Calculated properties

* Ta3Sb [Pm-3n], (221) surface: DFT (r2SCAN) surface energy 2.14 J/m²